Calculated properties

Formula & Symmetry & Case & Method & Remark & Result \\
\hline
Si$_{2}$C$_{3}$ & R3m & P = 6 GPa & GFN1-xTB (tight binding) & doubtful: it relaxed to a cell whose proportions differ from the given one's by over 8% & average DOS within approximately ±0.2 eV of the Fermi level 0.173 states/eV per atom \\
CuIn2GeO6 & P-6m2 & -3% biaxial strain in the (11-20) plane & PBEsol+D3(BJ) & - & average DOS within approximately ±0.2 eV of the Fermi level 0.153 states/eV per atom \\
hafnium diboride (HfB$_{2}$) & P6/mmm & using the AlB$_{2}$ cell parameters & r²SCAN & - & average DOS within approximately ±0.2 eV of the Fermi level 0.079 states/eV per atom \\
B1 vanadium monocarbide & - & - & rSCAN & - & average DOS within approximately ±0.2 eV of the Fermi level 0.541 states/eV per atom; mean carrier speed at the Fermi energy 4.869 10⁵ m/s \\
WTiO$_{4}$ & Cmmm & (010) biaxial strain, ε$_{∥}$ = +3%, ε$_{⊥}$ = 0 & GGA-PBEsol & - & average DOS within approximately ±0.2 eV of the Fermi level 0.676 states/eV per atom; elastic strain energy 38.19 meV per atom; mean in-plane normal stress in the tension-positive convention 17.52 GPa \\
cerium ruthenium silicide CeRu2Si2 & I4/mmm & - & RPBE & doubtful & average DOS within approximately ±0.2 eV of the Fermi level 1.127 states/eV per atom \\
AuGa$_{2}$ & I4/mcm & - & r²SCAN & - & average DOS within approximately ±0.2 eV of the Fermi level 0.329 states/eV per atom \\
Ti$_{2}$TaNbN$_{4}$ & R3m & - & LAK & - & average DOS within approximately ±0.2 eV of the Fermi level 0.422 states/eV per atom \\